formula & space group & case & functional & remark & result \\
\hline
amorphous HfO2 with 6.7 F per nm² & - & N atom (bonded to 2 H and C, and to Hf of the surface) of intact adsorbed aniline, coverage 0.84 per nm² & PBEsol ΔSCF on r2SCAN+rVV10 geometries & not checked against measurements; one small patch, and a learned potential made the glass; the surface is metastable, as it has a lower form & ΔBE(N 1s) vs. N bonded to 2 H and C in C6H5NH2(g) 1.21 eV \\
Si$_{2}$N$_{2}$O & Cmc2$_{1}$, No. 36 & V$_{\mathrm{O}}$–H$_{\mathrm{i}}$, charge -1, atom: N with 3 Si at 1.69 to 2.02 Å, 2.6 Å from the defect & PBEsol ΔSCF on r2SCAN geometries & such values missed their lab check & E$_{B}$(N 1s) − E$_{B}$(N 1s, perfect crystal) -1.58 eV \\
(101) face of alpha-cristobalite SiO$_{2}$ carrying 4.9 hydroxyls per square nanometre as single silanols & - & N atom (in a molecule with no bond to the surface; bonded to 3 H; accepting an H bond from O, donating an H bond to O) of intact adsorbed NH3, at a coverage of 0.61/nm² & PBEsol ΔSCF on r2SCAN+rVV10 geometries & not checked against measurements & N 1s core-level shift with respect to N bound to 3 H atoms in gaseous NH$_{3}$ 0.28 eV \\
GaN & - & V$_{\mathrm{N}}$–H$_{\mathrm{i}}$, charge 0, atom: N with 4 Ga at 1.92 to 1.96 Å, 3.3 Å from the defect & HSE06 ΔSCF on r2SCAN geometries & such values missed their lab check & E$_{B}$(N 1s) − E$_{B}$(N 1s, perfect crystal) -0.38 eV \\